crystal & symmetry & case & method & result \\
\hline
ordered Mg$_{0.5}$Hg$_{0.5}$S & R3m & +3% biaxial strain in the (0001) plane, other dimensions held & PET-MAD-S 1.6 (machine-learned potential) & min. optical phonon freq. at Γ (imag. as negative) 50.13 1/cm \\
GeS2 & Ibam & - & DFT (LDA) & min. optical phonon freq. at Γ (imag. as negative) 85.41 1/cm \\
rock-salt ScBi & Fm-3m & +1% uniaxial strain along [111], other dimensions held & DFT-PBEsol & min. optical phonon freq. at Γ (imag. as negative) 192.7 1/cm \\
Sr3Ti2SnO9 & P4/mmm & - & MACE-MPA-0 (machine-learned potential) & min. optical phonon freq. at Γ (imag. as negative) -166.7 1/cm \\
AuBr & P42/ncm & -0.8% biaxial strain in the (001) plane & PBE+D3(BJ) & min. optical phonon freq. at Γ (imag. as negative) 21.39 1/cm; mean electronic dielectric constant ε$_{∞}$ 6.467; polarization-averaged long-wavelength refractive index 2.543 \\
Cd4 Se3 Sn2 Te3 & Cm & - & MACE-MPA-0 (machine-learned potential) & min. optical phonon freq. at Γ (imag. as negative) 25.35 1/cm \\
Mo1 S2 Se2 W1 & P$\bar{6}$m2 & -3.6% biaxial strain in the (0001) plane & rev-vdW-DF2 & min. optical phonon freq. at Γ (imag. as negative) 26.33 1/cm \\
InGaP2 & R3m & on the lattice of InGaAs2 & DFT-PBEsol & min. optical phonon freq. at Γ (imag. as negative) 68.76 1/cm \\